Computed values

(001)-oriented anatase TiO2 after surface hydroxylation (4.7 × 10¹⁴ terminal OH groups/cm²), Ti atom (in Cl2HOTi; bonded to O and 2 Cl, and to 2 O of the surface) of the adsorbed product of the step O-TiCl3* + H2O → O-TiCl2(OH)* + HCl (earlier: TiCl4 binds at O-H and loses Cl as HCl), coverage = 0.78/nm2 by HSE06 ΔSCF on r2SCAN+rVV10 geometries (remark: its lab check passed, but had no case like this; the real surface's full reconstruction is left out; the product may have lower forms; less sure for a transition metal in a compound) => EB(Ti 2p3/2) − EB(substrate Ti 2p3/2) -0.36 eV